According to PBEsol, SrCa2Se3 (P-3m1) has an E_f of -2.04 eV per atom.
According to vdW-DF, IrLu₂MgO₆ (R3̄) has an E_f of -2.73 eV per atom.
According to r2SCAN, ordered C₂Ge₁.₅Si₁.₅ (Imm2) has an E_f of 0.45 eV per atom.
According to vdW-DF2, Br₅CaPd (C2/c) (remark: doubtful: it relaxed to a cell whose proportions differ from the given one's by over 8%) has an E_f of -1.31 eV per atom.
At the PBEsol level, AlGe₃Ru₄ (Im3̄m) shows an E_f of -0.41 eV per atom.
According to PET-OMat-S (machine-learned potential), S₂SnSr (R3̄m) has an E_f of -1.25 eV per atom.
At the HSE06 level, Ge₄Hf₃NbTa₄ (Amm2) shows an E_f of -0.63 eV per atom.
According to LAK, Al₂BN₂P (Imm2) (remark: doubtful: it includes the strain energy of another functional's geometry) has an E_f of -0.91 eV per atom.